DFT results

Q: What does r2SCAN+rVV10 give for wurtzite Al0.67Sc0.33N with Ca on 2.08% of the cation sites and Hf on 2.08% of the cation sites (stress-free, one quasi-random Al30Sc16HfCaN48 cell, lowest unconstrained path found for polarization reversal in 48 formula units) (remark: not checked against measurements; its saddle is one of uniform reversal)?
A: The energy barrier to polarisation reversal, ΔEb is 69.0 meV per formula unit.

Task: estimate the r2SCAN+rVV10 in VASP result for Co(CO)3(NO)/Ir(111), clean surface (coverage 0.98 per nm², intact) (remark: this method missed its lab check; at best metastable, as a reacted form is lower in r2SCAN+rVV10).
Answer: adsorption energy (negative if bound) -3.68 eV